Simulation summary

r²SCAN+rVV10 run on Co_1 on Cu(110) finished: closest Cu separation at the energetically most favourable adsorption site = 2.34 angstrom, adatom z coordinate at its ground-state site, with the clean surface's topmost atom at z = 0 = 1.11 angstrom, Bader charge at the preferred adsorption site = 0.16 e, magnitude of the adatom's Hirshfeld magnetic moment (spin only) at the lowest-energy site = 2.05 μ_B
ωB97M-V//ωB97X-D3(BJ) run on gas-phase dissociative ionization e⁻ + SiMeCl → SiMe + Cl⁺ + 2 e⁻ (remark: not checked against measurements) finished: Eth (thermochemical, 0 K) = 17.62 eV
PBE0-D3(BJ) on r²SCAN+rVV10 geometries run on hydrogenated amorphous carbon (a-C:H) with 36% H (modelled as C96H54), one He atom (remark: not checked against measurements; the glass is a bond-switching model) finished: insertion energy at the most favorable site (from the gas phase, negative when bound, median across 5 cells) = -0.04 eV
harmonic transition-state theory on optB88-vdW//rev-vdW-DF2 run on reaction H2O* + O* → 2 OH* on Si-terminated PtSi(011) (axes b < a < c) (remark: the same calculation in rev-vdW-DF2 missed its lab check on barriers) finished: log10(k_rev/s⁻¹) at 300 °C, per site at unit coverages = -5.5